hydroxylated monoclinic ZrO2(-111), with 4.5 bridging OH per nm², C atom (bonded to N and 3 C; one of 2 alike) of intact adsorbed SiH2(NHtBu)2, coverage 0.75 per nm² by PBEsol ΔSCF on r2SCAN+rVV10 geometries (remark: not checked against measurements; a bond of the surface opens) → core-level C 1s binding-energy shift (relative to C bonded to N and 3 C in gaseous SiH2(NHtBu)2) -0.78 eV
(2×2) adatom and rest-atom reconstruction of bare Si(111), C atom (bonded to 2 C and N) of intact adsorbed aniline, coverage 0.65 per nm² by HSE06 ΔSCF on r2SCAN+rVV10 geometries (remark: not checked against measurements; the real surface's full reconstruction is left out) → binding-energy shift ΔE_b of the C 1s photoemission peak from that of C bound to N and 2 C in gaseous benzenamine -1.28 eV
clean Rh(111), C atom (bonded to H and 2 C, and to Rh of the surface; one of 5 alike) of intact adsorbed aniline, coverage 1.01 per nm² by PBEsol ΔSCF on r2SCAN+rVV10 geometries (remark: not checked against measurements) → core-level C 1s binding-energy shift (relative to C bonded to H and 2 C in gaseous aniline, a mean over 5 such atoms, after adding the adsorbate-free surface's work function) -0.29 eV
clean GaN(101̄0) surface, C atom (bonded to 3 H and C) of intact adsorbed EtSH, coverage 1.01 per nm² by HSE06 ΔSCF on r2SCAN+rVV10 geometries (remark: not checked against measurements; at best metastable, as a reacted form is lower) → C 1s XPS chemical shift from C bound to 3 H and one C in gas-phase CH3CH2SH -0.37 eV
clean Pt(111), C atom (bonded to 2 H, C and S) of intact adsorbed EtSH, coverage 0.94 per nm² by r2SCAN ΔSCF on r2SCAN+rVV10 geometries (remark: not checked against measurements) → core-level C 1s binding-energy shift (relative to C bonded to 2 H, C and S in gaseous EtSH, after adding the adsorbate-free surface's work function) -0.86 eV, initial-state part of the C 1s shift (relative to C bonded to 2 H, C and S in gaseous EtSH, after adding the adsorbate-free surface's work function) 1.64 eV, final-state (screening) part of the C 1s shift (relative to C bonded to 2 H, C and S in gaseous EtSH, after adding the adsorbate-free surface's work function) -2.50 eV
bare, unpassivated (101) surface of the anatase polymorph of TiO₂, C atom (in C5HF6O2; bonded to 3 F and C; one of 2 alike) of reacted hexafluoroacetylacetone (enol) (split into C5HF6O2 (on Ti) and H (on O)), coverage 0.86 per nm² by PBEsol ΔSCF on r2SCAN+rVV10 geometries (remark: not checked against measurements; other products may be lower) → C 1s core-level shift relative to C bonded to 3 F and C in gas-phase Hhfac, averaged over 2 such atoms -1.32 eV
clean (0001) surface of β-Si₃N₄, C atom (bonded to 3 H and N; one of 6 alike) of intact adsorbed HfCp(NMe2)3, coverage 0.67 per nm² by PBEsol ΔSCF on r2SCAN+rVV10 geometries (remark: not checked against measurements; the surface is metastable, as it has a lower form; partly dissociated, with a bond stretched by over 18%; at best metastable, as a reacted form is lower) → C 1s binding energy shift vs. C bound to 3 H and N in HfCp(NMe2)3 vapor 0.42 eV
clean MgO(100) surface, C atom (in C4F5; bonded to C and F, and to O of the surface) of reacted hexafluorobutadiene (split into C4F5 (on Mg and O) and F (on Mg)), coverage 0.71 per nm² by PBEsol ΔSCF on r2SCAN+rVV10 geometries (remark: not checked against measurements; other products may be lower) → C 1s binding energy minus that of C bonded to 2 F and C in gaseous C₄F₆ -3.01 eV
clean Mo(110), C atom (bonded to 3 H and Al) of intact adsorbed AlHMe2, coverage 0.89 per nm² by RPBE ΔSCF on r2SCAN+rVV10 geometries (remark: not checked against measurements; partly dissociated, with a bond stretched by over 18%; at best metastable, as a reacted form is lower) → core-level C 1s binding-energy shift (relative to C bonded to 3 H and Al in gaseous AlHMe2, after adding the adsorbate-free surface's work function) -1.64 eV
hydroxylated rutile SnO2(110), with 4.7 terminal OH and 4.7 bridging OH per nm², C atom (in C2H8NOSn; bonded to 3 H and N; one of 2 alike) of the adsorbed product of the step (O)2Sn(NMe2)2* + H2O → (O)2Sn(NMe2)(OH)* + HNMe2 (earlier: Sn(NMe2)4 binds at O-H and loses NMe2 as HNMe2, then the grafted group loses NMe2 as HNMe2 to another O-H), coverage 0.78 per nm² by HSE06 ΔSCF on r2SCAN+rVV10 geometries (remark: not checked against measurements; one NMe2 had taken a further hydrogen beforehand, which the equation doesn't show; the product may have lower forms) → ΔE_B(C 1s) vs. gas-phase Sn[N(CH3)2]4 (C bonded to 3 H and N) 0.39 eV
gaseous tert-butylamine (tBuNH2), C atom (bonded to 3 H and C; one of 3 alike), isolated molecule by all-electron r2SCAN ΔSCF on r2SCAN+rVV10 geometries → C 1s core-level shift with respect to C bound to 4 H atoms in gaseous CH₄ -0.51 eV
bare cubic TaN(100), distorted, C atom (bonded to H, O and 2 C; one of 4 alike) of intact adsorbed Ti(OiPr)4, coverage 0.65 per nm² by RPBE ΔSCF on r2SCAN+rVV10 geometries (remark: not checked against measurements; the thin slab distorts; the surface is metastable, as it has a lower form; the slab is probably too thin, so it may be 0.4 eV off; the hole is probably overscreened in this small cell) → core-level C 1s binding-energy shift (relative to C bonded to H, O and 2 C in gaseous Ti(OiPr)4, after adding the adsorbate-free surface's work function) -1.15 eV
α-cristobalite SiO2(101) with 4.9 single silanols per nm², C atom (in C9H17N2Zr; bonded to 3 H and N; one of 4 alike) of the adsorbed product of the step O-H* + ZrCp(NMe2)3 → O-Zr(C5H5)(NMe2)2* + HNMe2, coverage 0.61 per nm² by PBEsol ΔSCF on r2SCAN+rVV10 geometries (remark: not checked against measurements; the product may have lower forms) → carbon 1s binding energy minus that of carbon bonded to 3 hydrogen atoms and one nitrogen atom in gaseous ZrCp(NMe2)3 0.35 eV
bare zinc-blende ZnS(110), C atom (bonded to 3 H and N; one of 2 alike) of intact adsorbed SiMe3(NMe2), coverage 0.82 per nm² by r2SCAN ΔSCF on r2SCAN+rVV10 geometries (remark: not checked against measurements) → C 1s core-level shift relative to C bonded to 3 H and one N in gas-phase SiMe3(NMe2) -0.22 eV, initial-state term of the carbon 1s core-level shift (CLS), taking carbon bonded to 3 H and N in an isolated (CH₃)₃SiN(CH₃)₂ molecule as zero 1.24 eV, C 1s final-state shift relative to C bonded to 3 H and N in gas-phase DMATMS -1.46 eV
clean Pd(111), C atom (bonded to O and 2 C, and to Pd of the surface; C-O 1.33 Å, C-C 1.47 to 1.53 Å, C-surface Pd 2.12 Å) of intact adsorbed hexafluoroacetylacetone (enol), coverage 0.95 per nm² by PBEsol ΔSCF on r2SCAN+rVV10 geometries (remark: not checked against measurements) → core-level C 1s binding-energy shift (relative to C bonded to O and 2 C in gaseous Hhfac, 1.23, 1.43 and 1.54 Å from its heavy neighbours, after adding the adsorbate-free surface's work function) -3.27 eV
clean Cu(111), C atom (bonded to 3 H and N; one of 3 alike) of intact adsorbed AlH3(NMe3), coverage 1.14 per nm² by r2SCAN ΔSCF on r2SCAN+rVV10 geometries (remark: not checked against measurements; at best metastable, as a reacted form is lower; the hole is probably overscreened in this small cell; a charge-transfer final state, so the main line may lie higher) → core-level C 1s binding-energy shift (relative to C bonded to 3 H and N in gaseous AlH3(NMe3), after adding the adsorbate-free surface's work function) -0.05 eV, final-state (screening) part of the C 1s shift (relative to C bonded to 3 H and N in gaseous AlH3(NMe3), after adding the adsorbate-free surface's work function) -1.42 eV
gaseous tetrafluoroethylene (C2F4), C atom (bonded to 2 F and C; one of 2 alike), isolated molecule by CCSD(T) with a fixed core hole on r2SCAN+rVV10 geometries → C 1s core-level shift with respect to C bound to 4 H atoms in gaseous CH₄ 5.60 eV
bare monoclinic HfO2(-111), C atom (bonded to 3 H and C; one of 2 alike) of intact adsorbed acetone, coverage 0.76 per nm² by r2SCAN ΔSCF on r2SCAN+rVV10 geometries (remark: not checked against measurements; a bond of the surface opens) → C 1s chemical shift with respect to C bonded to 3 H and C in acetone vapor -1.60 eV, initial-state part of the C 1s shift (relative to C bonded to 3 H and C in gaseous acetone) -0.32 eV, final-state (screening) part of the C 1s shift (relative to C bonded to 3 H and C in gaseous acetone) -1.28 eV
bare hexagonal La2O3(0001), C atom (in C5H7O2; bonded to O and 2 C; one of 2 alike) of reacted acetylacetone (enol) (split into C5H7O2 (on La) and H (on O)), coverage 0.83 per nm² by PBEsol ΔSCF on r2SCAN+rVV10 geometries (remark: not checked against measurements; other products may be lower; a little less sure, as it converged slowly) → C 1s XPS binding-energy shift w.r.t. C bonded to O and 2 C in gas-phase 2,4-pentanedione (Hacac), bond lengths C-O 1.25 Å and C-C 1.43 to 1.50 Å -1.20 eV
gaseous 3-hexyne, C atom (bonded to 2 H and 2 C; one of 2 alike), isolated molecule by CCSD(T) with a fixed core hole on r2SCAN+rVV10 geometries → C 1s core-level shift with respect to C bound to 4 H atoms in gaseous CH₄ 0.40 eV
hydroxylated α-Al2O3(0001), with 15.3 bridging OH per nm², C atom (in C10H24N3W; bonded to 3 H and N; one of 2 alike) of the adsorbed product of the step O-H* + W(NtBu)2(NMe2)2 → O-W(NtBu)2(NMe2)* + HNMe2, coverage 0.73 per nm² by PBEsol ΔSCF on r2SCAN+rVV10 geometries (remark: not checked against measurements; the product may have lower forms) → C 1s CLS vs. C bonded to 3 H and N in the free W(NtBu)2(NMe2)2 molecule -1.40 eV
4H-SiC (P63mc), Ti on Si's site next to interstitial C, 4H polytype, charge 0, on the Si site with 4 C at 1.88 to 1.89 Å and the C site with 4 Si at 1.89 Å, atom: C with 1 C at 1.34 Å, 1 Si at 1.73 Å and 1 Ti at 2.01 Å, part of the defect by PBEsol ΔSCF on r2SCAN geometries (remark: such values missed their lab check; less sure, as charge may have moved towards the hole) → C 1s core-level shift with respect to the site-averaged pristine bulk value 0.28 eV
pristine (010) facet of Pnma NiSi (smallest lattice constant b), C atom (bonded to 2 H, N and C; one of 2 alike) of intact adsorbed SiH3(NEt2), coverage 0.89 per nm² by PBEsol ΔSCF on r2SCAN+rVV10 geometries (remark: not checked against measurements; the thin slab distorts; the surface is metastable, as it has a lower form) → core-level C 1s binding-energy shift (relative to C bonded to 2 H, N and C in gaseous SiH3(NEt2), after adding the adsorbate-free surface's work function) -0.76 eV
clean W(110), C atom (in C8H21N2Si; bonded to H, N and C, and to 2 W of the surface) of reacted SiH2(NEt2)2 (split into C8H21N2Si (on W) and H (on W)), coverage 0.67 per nm² by RPBE ΔSCF on r2SCAN+rVV10 geometries (remark: not checked against measurements; other products may be lower) → core-level C 1s binding-energy shift (relative to C bonded to 2 H, N and C in gaseous SiH2(NEt2)2, after adding the adsorbate-free surface's work function) -0.90 eV